According to GGA-PBEsol, neutral interstitial O (Oᵢ) in rhombohedral AgCl₆LiPb₂ (R3) (40-atom cell, from the pure elements) has a formation energy E_f of 0.80 eV.

According to HSE06 hybrid DFT, Ta substituting for Zr in ZrWO4 (I41/amd) (1 in 4) (remark: doubtful: the run may have ended in a false, metastable or unconverged electronic or spin state) has a density of states N(E) averaged over approximately EF ± 0.4 eV of 0.341 states/eV per atom.

At the HSE06 hybrid DFT level, triclinic ordered Sr₀.₅Ca₀.₅InAlTe₀.₅Se₃.₅ (P1) shows a cell volume per atom of 28.8 Å^3/atom.

According to TASK, a neutral Li interstitial in In3GaAl4N8 (P3m1) (48-atom cell) (remark: doubtful) has a total spin moment per cell of 0.125 μ_B and a largest on-site spin moment of 0.009 μ_B.

At the GGA-PBEsol level, Bi replacing Te (Bi_{Te}) (4-fold site) in triclinic Cd₃Hg₃Se₂Te₄ (P1) (1 in 8) shows a cell parameter a of 4.334 Å, a unit-cell edge length b of 7.711 Å, a cell length c of 10.95 Å, a mean dopant–neighbour distance over the 4 closest atoms of 2.922 Å and a volumetric strain based on volume per atom of -0.163 %.

According to vdW-DF3-opt1, As replacing Si (As_{Si}) in monoclinic Pt₃Si (1 in 8) has a density of states N(E) averaged over approximately EF ± 0.4 eV of 0.343 states/eV per atom.

According to PET-MAD-S 1.6 (machine-learned potential), Sn replacing Si (Sn_{Si}) in β-SiZr (Cmcm) (1 in 12) has a substitution energy E_sub of 1.56 eV.

According to r2SCAN meta-GGA, monoclinic AsNa₆PS₈ (Pm) has a median ħω of optical transitions of 7.384 eV and a Na₃AsS₄–Na₃PS₄ mixing energy (Pmn21 endmembers as reference) of 0.322 meV atom⁻¹.

According to HSE06 hybrid DFT, rhombohedral Cu₃STe₃V (R3m) has a theoretical energy gap of 1.13 eV.

According to GGA-PBEsol, a (100) surface slab of NiRh₄Zn (about 13 Å thick (on the ordered crystal's own axes), with Fe for the outermost Ni) has a total magnetic moment per atom of 0.14 μB per atom.

According to r2SCAN meta-GGA, Ge substituting for Sb (site 1 of 5) in Ga5Al2As2Sb5 (P1) (1 in 10) has a cell parameter a of 4.218 Å, a unit-cell edge length b of 5.966 Å, a cell length c of 15.31 Å, a mean dopant–neighbour distance over the 4 closest atoms of 2.455 Å and a volumetric strain based on volume per atom of -1.676 %.

According to MACE-MPA-0 (machine-learned potential), neutral interstitial N (Nᵢ) in tetragonal NbTi₂Zn (I4/mmm) (36-atom cell, from the pure elements) has a formation energy E_f of -2.58 eV.

According to r2SCAN meta-GGA, Co replacing Ge (Co_{Ge}) in monoclinic GeO₅Y₂ (C2/c) (1 in 4) has a theoretical widest band gap in the vicinity of the Fermi level of 1.847 eV and a theoretical E_LUMO − E_HOMO of 1.503 eV.

According to rVV10, Zn substituting for Se in β-InSe (P63/mmc) (1 in 16) (remark: doubtful) has a substitution energy E_sub of 2.25 eV.

At the MACE-MPA-0 (machine-learned potential) level, Zr3Rh2PdAl3 (P-62m) shows a stiffness matrix element C44 of 76.03 GPa, a Poisson's ratio νH in the Hill approximation of 0.382, a vL (polycrystal) of 5.262 km/s, an aggregate shear-wave velocity VS of 2.301 km/s and a Debye temperature ΘD from the average sound velocity of 298.6 K.

According to r2SCAN meta-GGA, triclinic Hf₂Se₄Zr (P1) has a cell volume per atom of 22.1 Å^3/atom.

According to AM05, Sb replacing Ta (Sb_{Ta}) in tetragonal PdTa (P4/nmm) (1 in 16) has a density of states N(E) averaged over approximately EF ± 0.4 eV of 0.533 states/eV per atom.

At the MS-PBEl level, tetragonal Ge₂La₂Sn (P4/mbm) shows a ΔEf of -0.86 eV per atom.

According to r2SCAN meta-GGA, orthorhombic BiCuO₃(100) surface (Pnma) (6.6 Å film) has a vacuum work function of 5.63 eV.

According to r2SCAN+D3(BJ)-ATM, trigonal O₆Rh₂Sr (P3̄1m) has a total magnetic moment per atom of 0.44 μB per atom.

At the PET-MAD-S 1.6 (machine-learned potential) level, triclinic Ga₂NP (P1) shows a cell volume per atom of 15.3 Å^3/atom.

At the r2SCAN meta-GGA level, a neutral Cu monovacancy (V_{Cu}) (site 2 of 2) in rhombohedral Ag₃Cu₄ (R3) (28-atom cell) shows an average outward breathing displacement of the defect's nearest neighbours of -0.005 Å and a maximum displacement of a host atom from its unrelaxed position of 0.158 Å.

At the PET-OMat-S (machine-learned potential) level, tetragonal BeSiTe₄Tl₂ (I4̄2m) shows a B0 of 23 GPa.

According to r2SCAN meta-GGA, Ga replacing Si (Ga_{Si}) in Heusler Co₂MnSi (Fm3̄m) (1 in 8) has a density of states N(E) averaged over approximately EF ± 0.4 eV of 0.337 states/eV per atom, a spin polarization P close to the Fermi level of 77.14 %, a total spin moment per cell of 39 μ_B and a largest on-site spin moment of 3.150 μ_B.